Within DFT (r2SCAN), Ti substituting for Mo in wolframite-type NiMoO4 (P2/c) (1 in 8) (remark: not the ground state) is found to have an energy of substitution of -0.3 eV.
An arsenic substitutional on oxygen (site 2 of 2) in PdSO₄ (C2/c) (1 in 32) was studied in hybrid DFT (HSE06) (remark: doubtful: it includes the strain energy of another functional's geometry), where its energy of substitution equals 3.3 eV.